Crystal & Space group & Method & Result \\
\hline
tetragonal KN$_3$ & I4/mcm, No. 140 & HSE06+BSE & E$_b$^exc of the direct-exciton ground state 3.027 eV; photon energy of the first optically allowed exciton resonance 4.898 eV \\
Mg$_2$PbH$_6$ & P4/mmm, No. 123 & HSE06+BSE & E$_b$^exc of the direct-exciton ground state 0.362 eV; photon energy of the first optically allowed exciton resonance 3.325 eV; refractive index n at 589 nm with electron-hole interaction 2.672 \\